ωB97X-D3(BJ) run on the gas-phase protolysis GeH2(NH2)2 + NH3 → GeH(NH2)3 + H2 finished: activation entropy at 298 K and 1 bar (from separated reactants, singlet path) = -161.3 J/(mol K), zero-point contribution to the activation enthalpy (from separated reactants, singlet path) = -2.9 kJ/mol
ωB97X-D3(BJ) run on homogeneous gas-phase protolytic reaction between WF3I3 and HI producing WF2I4 and HF finished: activation entropy at 298 K and 1 bar (from separated reactants, singlet path) = -161.8 J/(mol K), zero-point contribution to the activation enthalpy (from separated reactants, singlet path) = 0.5 kJ/mol
ωB97X-D3(BJ) run on gas-phase abstraction MoO2(acac)2 + OH → MoO2(CH3C(O)CHC(CH2)O)(acac) + H2O, acac: acetylacetonate finished: activation entropy at 298 K and 1 bar (from separated reactants, doublet path) = -150.8 J/(mol K), zero-point contribution to the activation enthalpy (from separated reactants, doublet path) = -3.7 kJ/mol
ωB97X-D3(BJ) run on homogeneous gas-phase protolytic reaction between Ga(C2H5)2(NH2) and NH3 producing Ga(C2H5)(NH2)2 and C2H6 finished: activation entropy at 298 K and 1 bar (from separated reactants, singlet path) = -143.3 J/(mol K), zero-point contribution to the activation enthalpy (from separated reactants, singlet path) = -4.4 kJ/mol